First-principles data

formula  symmetry  functional  density ρ [g/cm3]  mean nearest-neighbor separation [Å]  lattice parameter along the a axis [Å]  lattice parameter b [Å]  cell parameter along the c axis [Å]  average distance from the Te site to its 3 nearest neighbors [Å]
GeTe2  Pbcn  GGA-PBEsol  6.294  2.876  5.924  7.495  7.791  2.898